Migration of the tantalum interstitial in cubic CTi [Fm-3m] was studied in r2SCAN meta-GGA (remark: not checked against measurements), where its energy of the true interstitial above the lowest form, where it takes a host atom's site equals 2.75 eV.